First-principles data

* tetragonal Pb2HfNbO6 [I4/m, tetragonal]: SevenNet-l3i5 (machine-learned potential) C44 30.70 GPa
* InPS4 [I-4], -2% biaxial strain in the (001) plane: GGA-PBE (remark: without LO-TO splitting) highest phonon wavenumber at q = 0 (without LO–TO splitting) 526 cm^-1